Calculations on a neutral H interstitial defect (H_i) in ThNAt (P4/nmm) (24-atom cell) with r2SCAN+D3(BJ) (remark: doubtful: two programs disagree under rVV10) yield a largest spin moment on one atom of 0.545 μB.
Calculations on the (10-11) facet of V5Co8 (R-3m) (7.8 Å film) with GGA-PBEsol (remark: doubtful) yield a largest spin moment on one atom of 1.172 μB.
With GGA-PBEsol, we obtain for a substitutional O impurity at the F site (OF) in KFeF3 (Pm-3m) (8.33% O) (remark: doubtful: the result may have an error that comes from the set-up or the analysis) a largest spin moment on one atom of 3.612 μB.
With HSE06, we obtain for HfTiV2O8 (Pm) a largest spin moment on one atom of 1.037 μB.
Calculations on a film, in (001) orientation, of HfVO4 (about 10 Å thick ({110} on the underlying tetragonal axes), with Se for the outermost O) with LDA yield a largest spin moment on one atom of 1.628 μB.
Calculations on a substitutional Pd impurity at the Ge site (PdGe) in orthorhombic CuGeO3 (25% Pd) with r2SCAN+rVV10 (remark: not the ground state) yield a largest spin moment on one atom of 0.662 μB.
With WC, we obtain for a 2D form of VPt3S2Se6 a largest spin moment on one atom of 1.122 μB.
Calculations on Y2VO5 (C2/c) with PBEsol+U yield a largest spin moment on one atom of 0.941 μB.